Computed values

- InGa2PBi2 [P3m1]: PET-OMat-S (machine-learned potential) V/N 31.2 A^3/atom